DFT results

[r²SCAN+rVV10] bare Ru(0001), (cyclopentadienyl)tris(dimethylamido)hafnium adsorbed on a full inhibitor layer of C6H6 (bound by C6H6 → C6H6*; 2.5 per nm²), less one molecule per cell,, 1.57 nm² cell (remark: not checked against measurements): molecular E_ads, negative for exothermic adsorption = -1.54 eV
[rev-vdW-DF2//r²SCAN+rVV10] clean molybdenum (110) surface, trimethylgallium adsorbed, surface cell area 1.12 nm² (remark: this method missed its lab check on desorption; a lower, reacted state exists): molecular E_ads, negative for exothermic adsorption = -1.65 eV